{"compound": "U3B2C4", "space_group": "Immm, No. 71", "method": "r²SCAN", "B–C nearest-neighbor distance [angstrom]": 1.56, "U–C nearest-neighbor distance [angstrom]": 2.34}